Task: estimate the r2SCAN result for Ga substituting for Ge in GeSi7 (Pm) (1 in 4).
Answer: cell parameter a 6.388 Å, cell length b 3.827 Å, c-axis lattice parameter 6.673 Å, average bond length at the dopant site (4 nearest neighbors) 2.390 Å and lattice volume change on a per-atom basis 0.013 %

Task: estimate the PBEsol result for CoFe3NiPd (P4mm, tetragonal).
Answer: cell parameter a 2.629 Å and c-axis lattice parameter 20.28 Å